{"formula": "YAl3N4", "sg": "Cm", "case": "As on N's site, an ordered alloy, on the 2a site with 4 Al neighbours at a mean 2.02 Å", "xc": "DD-RSH-CAM", "remark": "a lower state may be missing; the carriers may be the host's own; a charge may not be stable", "(4+/3+) charge transition level above the VBM [eV]": 0.49, "(4+/3+) charge transition level below the CBM [eV]": 3.77}
{"formula": "wurtzite AlN", "case": "Si(N) center, net magnetization 1 μB (q = 0), 0 μB (q = -1)", "xc": "DD-r²SCAN", "(0/-) charge transition level above the VBM [eV]": 3.48, "(0/-) charge transition level below the CBM [eV]": 3.17}
{"formula": "diamond cubic Si", "case": "Al(Si)–Au(Si) pair, net magnetization 1 μB (q = -1), 0 μB (q = -2)", "xc": "HISS", "remark": "this method missed its lab check", "(-/2-) charge transition level above the VBM [eV]": 1.19, "(-/2-) charge transition level below the CBM [eV]": 0.23}
{"formula": "4H-SiC", "sg": "P63mc", "case": "In(C) center, lattice site of multiplicity 2 and Wyckoff letter b, bonded to 4 Si, bond lengths averaging 1.88 Å", "xc": "DD-RSH-CAM", "remark": "this method missed its lab check", "(+/0) charge transition level above the VBM [eV]": 1.80, "(+/0) charge transition level below the CBM [eV]": 1.54, "(0/-) charge transition level above the VBM [eV]": 2.22, "(0/-) charge transition level below the CBM [eV]": 1.12}
{"formula": "c-BN", "case": "H(i) center, lowest-energy configuration for each charge state", "xc": "r2SCAN", "remark": "not checked against measurements", "(0/-) charge transition level above the VBM [eV]": 3.43, "dε(0/-1)/dP, referenced to the VBM [meV/GPa]": -3, "pressure coefficient of the depth of the (0/-1) charge transition level below the conduction band edge [meV/GPa]": 7}
{"formula": "alpha-quartz SiO2", "case": "As(i) center", "xc": "HSE06", "remark": "a lower state may be missing; the host's gap may be too narrow; this method missed its lab check", "(3+/2+) charge transition level above the VBM [eV]": 1.28, "(3+/2+) charge transition level below the CBM [eV]": 6.54, "(0/-) charge transition level above the VBM [eV]": 5.62, "(0/-) charge transition level below the CBM [eV]": 2.20, "(-/2-) charge transition level above the VBM [eV]": 6.89, "(-/2-) charge transition level below the CBM [eV]": 0.93}
{"formula": "ferroelectric LiNbO3", "sg": "R3c", "case": "Hf on Li's site", "xc": "HSE06", "remark": "spin-orbit coupling matters here, and is left out; less sure for a partly filled d or f shell; the host's gap is unsure", "(3+/2+) charge transition level above the VBM [eV]": 4.32, "(3+/2+) charge transition level below the CBM [eV]": 0.91}
{"formula": "extra Ca atom in amorphous sp²-bonded BN", "case": "ensemble mean over amorphous models, lowest-energy site in each", "xc": "r²SCAN+rVV10 on r²SCAN geometries", "remark": "not checked against measurements; the glass is a bond-switching model; the guest binds to a flaw of the glass in some cells; a charge between them is left out, as it didn't stay on the guest", "(2+/0) charge transition level above the VBM [eV]": 0.87}
{"formula": "N on Se's site beside a vacancy of Se across the layer in free-standing monolayer 2H-WSe2", "xc": "r²SCAN+rVV10", "remark": "such values missed their lab check", "(+/0) charge transition level above the VBM [eV]": 0.47, "(+/0) charge transition level below the CBM [eV]": 1.23, "Fermi-level position of the +1/0 charge-state transition, with the vacuum level as zero [eV]": -4.88, "(0/-) charge transition level above the VBM [eV]": 1.41, "(0/-) charge transition level below the CBM [eV]": 0.29, "Fermi-level position of the 0/-1 charge-state transition, with the vacuum level as zero [eV]": -3.94}
{"formula": "interstitial Mo in Si-rich a-SiN:H (13 at.% H)", "case": "ensemble mean over amorphous models, lowest-energy site in each", "xc": "PBEsol on r²SCAN geometries", "remark": "not checked against measurements; the glass is a bond-switching model; charge or spin leaves the guest in some cells; an electronic state is unsure; inside a band", "(3+/2+) charge transition level above the VBM [eV]": -0.71}
{"formula": "silver interstitial in amorphous SiO2", "case": "ensemble mean over amorphous models, lowest-energy site in each", "xc": "PBEsol on r²SCAN geometries", "remark": "not checked against measurements; a learned potential made the glass; charge or spin leaves the guest in some cells; an electronic state is unsure; inside a band", "(2+/+) charge transition level above the VBM [eV]": -0.82}
{"formula": "wurtzite GaN", "sg": "P63mc", "case": "Pt on Ga's site, in its lowest form at each charge", "xc": "DD-r²SCAN", "remark": "not checked against measurements", "(+/0) charge transition level above the VBM [eV]": 1.17, "dε(+1/0)/dP, referenced to the VBM [meV/GPa]": 4, "pressure coefficient of the depth of the (+1/0) charge transition level below the conduction band edge [meV/GPa]": 33}
{"formula": "(Re_MoV_S) pair in suspended monolayer 2H-MoS2", "xc": "rev-vdW-DF2", "remark": "such values missed their lab check", "(+/0) charge transition level above the VBM [eV]": 0.49, "(+/0) charge transition level below the CBM [eV]": 1.24, "Fermi-level position of the +1/0 charge-state transition, with the vacuum level as zero [eV]": -5.67, "(0/-) charge transition level above the VBM [eV]": 1.65, "(0/-) charge transition level below the CBM [eV]": 0.07, "Fermi-level position of the 0/-1 charge-state transition, with the vacuum level as zero [eV]": -4.51}
{"formula": "InGaZnO4", "sg": "P2/m", "case": "Ag on Ga's site, with its cations ordered, net spin 1 μB at charge -1 and 0 μB at charge -2", "xc": "DD-r²SCAN", "(-/2-) charge transition level above the VBM [eV]": 3.21, "(-/2-) charge transition level below the CBM [eV]": 0.87}
{"formula": "tetragonal TiBaO3", "sg": "P4mm", "case": "In(Ba) center", "xc": "r²SCAN with HSE06 band edges", "remark": "the perfect host is probably unstable at 0 K; the host's gap is unsure; this method missed its lab check", "(+/0) charge transition level above the VBM [eV]": 2.44, "(+/0) charge transition level below the CBM [eV]": 0.87, "(0/-) charge transition level above the VBM [eV]": 2.76, "(0/-) charge transition level below the CBM [eV]": 0.54}
{"formula": "TiZrPb2O6", "sg": "R3m", "case": "N(O) center, 9b site bonded to 1 Zr, 1 Ti and 1 Pb, average bond length 2.19 Å", "xc": "DD-RSH-CAM", "remark": "an unsure finite-size correction; this method missed its lab check", "(5+/4+) charge transition level above the VBM [eV]": 1.20, "(5+/4+) charge transition level below the CBM [eV]": 3.19}
{"formula": "hexagonal La2O3", "sg": "P-3m1", "case": "Na(La) center", "xc": "HSE06", "remark": "r2SCAN misplaces the host's 4f levels; the host's gap may be too narrow", "(0/2-) charge transition level above the VBM [eV]": 1.38, "(0/2-) charge transition level below the CBM [eV]": 3.89}
{"formula": "in-layer sulfur interstitial in freestanding single-layer 2H-WS2 biaxially compressed by 2%", "xc": "HSE06", "remark": "the same atoms are lower as another defect; such values missed their lab check", "(2+/+) charge transition level above the VBM [eV]": -0.23, "(2+/+) charge transition level below the CBM [eV]": 2.78, "Fermi-level position of the +2/+1 charge-state transition, with the vacuum level as zero [eV]": -6.26, "(+/0) charge transition level above the VBM [eV]": 0.54, "(+/0) charge transition level below the CBM [eV]": 2.02, "Fermi-level position of the +1/0 charge-state transition, with the vacuum level as zero [eV]": -5.50}
{"formula": "α-TeO2", "sg": "P41212", "case": "P on O's site", "xc": "DD-RSH-CAM", "remark": "an unsure finite-size correction; the host's gap may be too wide; this method missed its lab check", "(5+/2+) charge transition level above the VBM [eV]": 2.66, "(5+/2+) charge transition level below the CBM [eV]": 2.27}
{"formula": "an adatom of Ag on free-standing monolayer phosphorene", "xc": "HSE06", "remark": "such values missed their lab check", "(+/0) charge transition level above the VBM [eV]": 0.93, "(+/0) charge transition level below the CBM [eV]": 0.66, "Fermi-level position of the +1/0 charge-state transition, with the vacuum level as zero [eV]": -4.52}
{"formula": "monoclinic HfO2", "sg": "P21/c", "case": "Rh on Hf's site, net spin 3 μB at charge +2 and 2 μB at charge +1", "xc": "DD-r²SCAN", "remark": "the same atoms are lower as another defect; the spin is unsure; the host itself traps this carrier about as well", "(2+/+) charge transition level above the VBM [eV]": 0.81, "(2+/+) charge transition level below the CBM [eV]": 5.77}
{"formula": "O2 on Se's site in free-standing monolayer 1T-SnSe2", "xc": "rev-vdW-DF2", "remark": "the same atoms are lower as another defect; one charge is never the lowest in HSE06 (negative U); such values missed their lab check", "(2+/+) charge transition level above the VBM [eV]": -0.21, "(2+/+) charge transition level below the CBM [eV]": 0.93, "Fermi-level position of the +2/+1 charge-state transition, with the vacuum level as zero [eV]": -6.39}
{"formula": "ZrHfO4", "sg": "Cmmm", "case": "Si(O) center, Wyckoff site 4g with 1 Hf and 2 Zr neighbors at an average distance of 2.10 Å", "xc": "G0W0@r²SCAN + r²SCAN relaxation energies", "remark": "a charge may not be stable; the host's gap may be too narrow; the carriers probably lie mostly on the host's atoms; not converged with the cell's size; not checked against measurements", "(2-/3-) charge transition level above the VBM [eV]": 4.82, "(3-/4-) charge transition level above the VBM [eV]": 4.95}
{"formula": "β-Si3N4", "case": "Ag(Si) center", "xc": "r²SCAN with HSE06 band edges", "remark": "less sure for a partly filled d or f shell; the host's gap may be too narrow", "(+/0) charge transition level above the VBM [eV]": 0.43, "(+/0) charge transition level below the CBM [eV]": 5.34, "(0/-) charge transition level above the VBM [eV]": 1.31, "(0/-) charge transition level below the CBM [eV]": 4.46, "(-/2-) charge transition level above the VBM [eV]": 2.24, "(-/2-) charge transition level below the CBM [eV]": 3.53}
{"formula": "2H-MoTe2", "sg": "P63/mmc", "case": "Sb(Mo) center", "xc": "HSE06", "remark": "this method missed its lab check", "(+/0) charge transition level above the VBM [eV]": 0.24, "(+/0) charge transition level below the CBM [eV]": 0.97, "(0/-) charge transition level above the VBM [eV]": 0.52, "(0/-) charge transition level below the CBM [eV]": 0.69}
{"formula": "α-Al2O3", "sg": "R-3c", "case": "Ga on Al's site, net spin 1 μB at charge +1 and 0 μB at charge 0", "xc": "DD-r²SCAN", "(+/0) charge transition level above the VBM [eV]": 1.16, "(+/0) charge transition level below the CBM [eV]": 8.99}
{"formula": "tetragonal PbTiO3", "sg": "P4mm", "case": "Sb on Pb's site", "xc": "r²SCAN with HSE06 band edges", "remark": "a charge may not be stable; the host's gap is unsure; this method missed its lab check", "(3+/+) charge transition level above the VBM [eV]": 0.10, "(3+/+) charge transition level below the CBM [eV]": 2.95}
{"formula": "monoclinic ordered Sc0.125Al0.875N", "sg": "Cm", "case": "substitutional Na on the Sc site, ordered phase of the alloy", "xc": "HSE06", "remark": "a charge may not be stable; the host's gap may be too narrow", "(-/2-) charge transition level above the VBM [eV]": 2.12, "(-/2-) charge transition level below the CBM [eV]": 3.26}
{"formula": "bixbyite In2O3", "case": "Rh(In) center, lowest-energy configuration for each charge state", "xc": "HSE06", "remark": "not checked against measurements", "(2+/+) charge transition level above the VBM [eV]": 0.44, "dε(+2/+1)/dP, referenced to the VBM [meV/GPa]": -18, "pressure coefficient of the depth of the (+2/+1) charge transition level below the conduction band edge [meV/GPa]": 55}
{"formula": "wurtzite BeO", "sg": "P63mc", "case": "H(O) center", "xc": "HSE06", "remark": "the carriers may be the host's own; the host's gap may be too narrow; this method missed its lab check", "(+/-) charge transition level above the VBM [eV]": 7.07, "(+/-) charge transition level below the CBM [eV]": 2.49}
{"formula": "Dy2O3", "sg": "Ia-3", "case": "B(i) center", "xc": "DD-RSH-CAM", "remark": "a lower state may be missing; the host's gap may be too wide; this method missed its lab check; 4f levels left out", "(3+/2+) charge transition level above the VBM [eV]": 4.80, "(3+/2+) charge transition level below the CBM [eV]": 1.93, "(2+/+) charge transition level above the VBM [eV]": 5.08, "(2+/+) charge transition level below the CBM [eV]": 1.66, "(+/0) charge transition level above the VBM [eV]": 5.56, "(+/0) charge transition level below the CBM [eV]": 1.17}
{"formula": "vacancy of Cl in free-standing monolayer ZrNCl (β)", "xc": "r²SCAN+rVV10 + SOC", "remark": "a shallow level, mostly set by the cell's size; depends on the cell's size; such values missed their lab check", "(+/0) charge transition level above the VBM [eV]": 1.85, "(+/0) charge transition level below the CBM [eV]": 0.34, "Fermi-level position of the +1/0 charge-state transition, with the vacuum level as zero [eV]": -5.09}